Computed values

Task: estimate the rev-vdW-DF2 result for SiCl2I/NbSi2(10-12) (Si-terminated).
Answer: minimum bond length from adsorbed-species silicon to surface niobium 2.58 angstrom, minimum bond length from adsorbed-species iodine to surface silicon 3.06 angstrom, minimum bond length from adsorbed-species iodine to surface niobium 3.11 angstrom, Cl–Si bond length in the adsorbate 2.10 angstrom and Si–I bond length in the adsorbate 2.72 angstrom